DFT results

We ran r2SCAN+rVV10 on the etch step (*CH2)SiF3 + H2O(g) → *CH3 + SiF3(OH)(g) (H2O breaking the last Si-C back bond) on low-cristobalite SiO2(101) carrying 4.9 single silanol (≡Si–OH) sites per nm² (1.63 nm² cell) and found that its change in zero-point energy from the adsorbed reactant to the transition state is -0.10 eV, its ZPE correction to the transition-state energy relative to the separated reactants is -0.01 eV, its ΔZPE_ads (before reaction) is 0.09 eV and its ΔE_ZPE (separated reactants → separated products) is 0.04 eV. When the reaction PH* → P* + H* (decomposition of an adsorbed fragment; the group's H moves to a surface Ge atom that is bonded to its site) bridging neighbouring atoms of two dimers in one row (Ge and Ge) on otherwise clean Ge(001)-2×1 (2.56 nm² cell) is calculated with r2SCAN+rVV10 (remark: other bonds change too; the surface rearranged as it relaxed), the ZPVE correction to the barrier height, referenced to the path's starting point is -0.08 eV and the change in the calculated reaction energy on including ZPE is 0.00 eV.